Computed values

Compound, Case, Theory, Remark, Total energy with respect to the polar structure [meV per 4-atom cell]
monolayer GeS (SnS type), "in a form with the polar displacement along the diagonal, on its own relaxed lattice", DFT-PBEsol, not checked against measurements, 19.73
monolayer SnSe (SnS type), "non-polar counterpart constrained to the polar unit cell, with -2% strain applied biaxially", DFT (LDA), not checked against measurements; it has no polar well, 0.00